First-principles data

ordered Ba0.5Ca0.5F2 [P4/mmm], +3% equibiaxial strain in (001), other strain components zero; LDA; energy relative to the unstrained cell: 15.84 meV/atom; mean in-plane stress, positive in tension: 5.133 GPa
Al2InN3 [P-3m1], -2% biaxial strain in the (0001) plane; PET-OMat-S (machine-learned potential); energy relative to the unstrained cell: 12.95 meV/atom; mean in-plane stress, positive in tension: -10.87 GPa
B2NP [R3m], ε_biax = +1.6% in the (11-20) plane; GFN1-xTB (tight binding); energy relative to the unstrained cell: 7.507 meV/atom; mean in-plane stress, positive in tension: 8.109 GPa
cadmium(II) iodide (CdI2), ultrathin sheet, biaxial in-plane strain ε = +2.25%; PBE; energy relative to the unstrained cell: 4.572 meV/atom; mean in-plane stress, positive in tension: 0.657 N/m
calcium chloride (CaCl2) [Fm-3m], shear strain of +3.38% between the [110] and [001] directions; PW91; energy relative to the unstrained cell: 0.488 meV/atom; shear stress: 0.178 GPa
Ge3Si5 [Pm], -2.4% uniaxial strain along [100], other dimensions held; PBE; energy relative to the unstrained cell: 6.381 meV/atom; uniaxial stress, positive in tension: -3.972 GPa
TlIn3SbBi3 [Amm2], -1.5% biaxial strain in the (001) plane; MACE-MPA-0 (machine-learned potential); energy relative to the unstrained cell: 1.373 meV/atom; mean in-plane stress, positive in tension: -0.452 GPa
W2MoO9 [P-3m1], ε_biax = +1.2% in the (0001) plane; MACE-MPA-0 (machine-learned potential); energy relative to the unstrained cell: 3.364 meV/atom; mean in-plane stress, positive in tension: 3.118 GPa
MnCo3PbGa3 [R3], +2% biaxial strain in the (0001) plane, other dimensions held; PET-OMat-S (machine-learned potential) (remark: doubtful: it relaxed to a cell whose proportions differ from the given one's by over 8%); energy relative to the unstrained cell: 6.647 meV/atom; mean in-plane stress, positive in tension: 3.403 GPa
InYAl2N4 [P-42m], ε_biax = +0.5% in the (110) plane; PET-OMAD-S (machine-learned potential); energy relative to the unstrained cell: 0.576 meV/atom; mean in-plane stress, positive in tension: 1.381 GPa
RuNiGe4 [R-3m], ε_[11-20] = -1%, uniaxial; PET-MAD-S 1.6 (machine-learned potential); energy relative to the unstrained cell: 0.258 meV/atom; uniaxial stress, positive in tension: -0.518 GPa
Al3NP2 [P3m1], ε_biax = -1.5% in the (0001) plane; PBE; energy relative to the unstrained cell: 4.922 meV/atom; mean in-plane stress, positive in tension: -3.039 GPa
Be2Hf2AlSb [P-6m2], ε_biax = +0.8% in the (0001) plane; PET-OMAD-S (machine-learned potential); energy relative to the unstrained cell: 0.718 meV/atom; mean in-plane stress, positive in tension: 0.540 GPa
MgZnTe2 [P3m1], +4.5% biaxial strain in the (11-20) plane, other dimensions held; RPBE; energy relative to the unstrained cell: 30.40 meV/atom; mean in-plane stress, positive in tension: 2.987 GPa
tungsten diselenide (WSe2), ultrathin sheet, biaxial in-plane strain ε = +4%; SevenNet-l3i5 (machine-learned potential); energy relative to the unstrained cell: 41.93 meV/atom; mean in-plane stress, positive in tension: 4.889 N/m
WTi2VO8 [C222], ε_[010] = +2.4%, uniaxial; SevenNet-0 (machine-learned potential) (remark: doubtful: it relaxed to a cell whose proportions differ from the given one's by over 8%); energy relative to the unstrained cell: 2.068 meV/atom; uniaxial stress, positive in tension: 2.307 GPa